DFT results

Calculations on an extra Ga atom in amorphous SiO2 of ordinary density, built by bond switching (charge +1, Fermi level at mid-gap, mean over cells' lowest sites) with DD-PBE0 on r²SCAN geometries (remark: not checked against measurements; the glass is a bond-switching model) yield a solution energy (against a free Ga atom) of -2.29 eV.
With PBEsol on r²SCAN geometries, we obtain for silver at an interstitial site ($\mathrm{Ag_{i}}$) in dititanium nitride in #136 (remark: not checked against measurements) a solution energy (against bulk Ag) of 5.31 eV.
Calculations on interstitial F in Al in Fm-3m (most stable site, F next to 4 Al, F taken from HF with release of H2) with PBEsol on rescaled r²SCAN geometries (remark: not checked against measurements) yield a solution energy (without zero-point energy) of 0.68 eV and a solution energy (with zero-point energy from r2SCAN) of 0.61 eV.
Calculations on an interstitial metal atom, Zn, in a-SiN:H with hydrogen concentration of 20 at.% (charge state +2, E$_F$ at midgap, averaged over the lowest-energy site of each cell) with DFT-r2SCAN (remark: not checked against measurements; the glass is a bond-switching model; the guest binds to a flaw of the glass in some cells) yield a solution energy (against bulk Zn) of 2.30 eV and a solution energy (against a free Zn atom) of 0.82 eV.
Calculations on a gallium atom occupying an aluminum lattice site (GaAl) in nickel monoaluminide in #221 with RPBE on r²SCAN geometries (remark: not checked against measurements) yield a solution energy (against bulk Ga and bulk Al) of 0.60 eV.
With PBE0-D3(BJ) on r²SCAN+rVV10 geometries, we obtain for one NH3 molecule in a-Si:H with 10 at.% H (H$_{12}$Si$_{108}$ model) (most favorable site in one cell, center to nearest glass atom 2.64 Å before insertion, shortest contact after insertion 1.87 Å for H–H) (remark: not checked against measurements; a learned potential made the glass; bonds of the glass change; counted from a lower form of the glass) a solution energy (from the free gas, negative if bound) of -1.46 eV.
Calculations on interstitial Cl in Ta in Im-3m (most stable site, Cl next to 6 Ta, Cl taken from HCl with release of H2) with RPBE on rescaled r²SCAN geometries (remark: not checked against measurements) yield a solution energy (without zero-point energy) of 3.03 eV and a solution energy (with zero-point energy from r2SCAN) of 3.05 eV.
Calculations on one He atom in amorphous phase of Nb$_2$O$_5$ (lowest-energy site in one cell, centered 2.78 Å from the nearest atom of the pristine glass, shortest contact He–O 2.81 Å) with r²SCAN on r²SCAN+rVV10 geometries (remark: not checked against measurements; a learned potential made the glass) yield a solution energy (from the free gas, negative if bound) of 0.03 eV.
With optB86b-vdW on r²SCAN geometries, we obtain for a tantalum atom occupying a titanium lattice site (TaTi) in titanium(III) nitride in #225 (element-rich limits at μ$_i$ = μ$_i$(pure element) or where a vacancy formation energy reaches zero, other compounds neglected) (remark: not checked against measurements) a solution energy (Ti-rich, Ta from bulk Ta) of 0.61 eV and a solution energy (N-rich, Ta from bulk Ta) of -1.91 eV.
With PBEsol on r²SCAN geometries, we obtain for interstitial In in amorphous Ti$_{42}$C$_{17}$N$_{41}$ (starting positions at the largest voids, after relaxation, mean over sites) (remark: not checked against measurements; a learned potential made the glass) a solution energy (against bulk In) of 0.94 eV.
With HSE06 on r²SCAN geometries, we obtain for an extra Ba atom in organosilicate glass (SiCOH) with CH2 as a quarter of its bridges (charge +2, Fermi level at mid-gap, mean over cells' lowest sites) (remark: not checked against measurements; the glass is a bond-switching model) a solution energy (against a free Ba atom) of -3.19 eV.
With DD-PBE0 on r²SCAN geometries, we obtain for an extra Sb atom in amorphous Si2N2O (charge -1, Fermi level at mid-gap, mean over cells' lowest sites) (remark: not checked against measurements; a learned potential made the glass; the guest binds to a flaw of the glass in some cells; the glass settled further in some cells) a solution energy (against a free Sb atom) of 0.74 eV.
Calculations on interstitial Ru in amorphous AlN (charge state +1, E$_F$ at midgap, averaged over the lowest-energy site of each cell) with HSE06 on r²SCAN geometries (remark: not checked against measurements; a learned potential made the glass) yield a solution energy (against a free Ru atom) of -2.78 eV.
With PBEsol on rescaled r²SCAN geometries, we obtain for O at a vacancy trap on the Sc sublattice of scandium trialuminide in #221 (O coordinated by 3 Al, vacancy formation energy included, O referenced to O$_2$ gas and removed Sc to elemental Sc) (remark: not checked against measurements) a solution energy (without zero-point energy) of -0.63 eV and a solution energy (with zero-point energy from r2SCAN) of -0.59 eV.
Calculations on ordinary-density a-SiO$_2$ from a bond-switching model, with one extra Ca atom (charge state +2, E$_F$ at midgap, averaged over the lowest-energy site of each cell) with r²SCAN+rVV10 on r²SCAN geometries (remark: not checked against measurements; the glass is a bond-switching model) yield a solution energy (against bulk Ca) of -2.17 eV and a solution energy (against a free Ca atom) of -4.41 eV.
With DD-PBE0 on r²SCAN geometries, we obtain for interstitial Cu in amorphous SnO$_2$ (charge state +2, E$_F$ at midgap, averaged over the lowest-energy site of each cell) (remark: not checked against measurements; a learned potential made the glass) a solution energy (against a free Cu atom) of -5.75 eV.
With r²SCAN+rVV10 on r²SCAN geometries, we obtain for an extra Ga atom in hydrogenated amorphous silicon carbide (SiC:H) with 42% H (charge state 0, averaged over the lowest-energy site in each cell) (remark: not checked against measurements; the glass is a bond-switching model) a solution energy (against bulk Ga) of 1.70 eV and a solution energy (against a free Ga atom) of -1.33 eV.
Calculations on a copper atom occupying a titanium lattice site (CuTi) in RuTi in #221 (element-rich limits at μ$_i$ = μ$_i$(pure element) or where a vacancy formation energy reaches zero, other compounds neglected) with optB86b-vdW on r²SCAN geometries (remark: not checked against measurements; may not be converged with the cell's size) yield a solution energy (Ru-rich, Cu from bulk Cu) of 0.13 eV and a solution energy (Ti-rich, Cu from bulk Cu) of 1.66 eV.
With HSE06 on r²SCAN geometries, we obtain for amorphous SiOₓ (x = 1.75) containing one interstitial Al atom (charge state +1, E$_F$ at midgap, averaged over the lowest-energy site of each cell) (remark: not checked against measurements; the glass is a bond-switching model) a solution energy (against a free Al atom) of -1.81 eV.
Calculations on one H2O molecule in SiO$_2$ (amorphous, densified) (lowest-energy site in one cell, centered 2.16 Å from the nearest atom of the pristine glass, shortest contact H–O 1.71 Å) with rev-vdW-DF2 on r²SCAN+rVV10 geometries (remark: not checked against measurements; the glass is a bond-switching model) yield a solution energy (from the free gas, negative if bound) of -0.49 eV.
Calculations on interstitial Cu in amorphous La$_2$O$_3$ (charge state -1, E$_F$ at midgap, averaged over the lowest-energy site of each cell) with PBEsol on r²SCAN geometries (remark: not checked against measurements; a learned potential made the glass; the glass settled further in some cells) yield a solution energy (against bulk Cu) of 2.06 eV and a solution energy (against a free Cu atom) of -2.02 eV.
With RPBE on r²SCAN geometries, we obtain for aluminum on a lattice site (AlNb) in columbium in #229 (remark: not checked against measurements) a solution energy (against bulk Al) of -0.69 eV.
Calculations on interstitial Nb in amorphous TiN (starting positions at the largest voids, after relaxation, mean over sites) with PBEsol on r²SCAN geometries (remark: not checked against measurements; a learned potential made the glass; the glass settled further at some sites) yield a solution energy (against bulk Nb) of -0.58 eV.
With PBEsol on r²SCAN geometries, we obtain for a silicon atom occupying an aluminum lattice site (SiAl) in titanium trialuminide in #139 (most stable of the symmetry-inequivalent sites, chemical-potential limits from the pure elements or the onset of spontaneous vacancies, other compounds neglected) (remark: not checked against measurements) a solution energy (Ti-rich, Si from bulk Si) of -0.93 eV and a solution energy (Al-rich, Si from bulk Si) of -0.39 eV.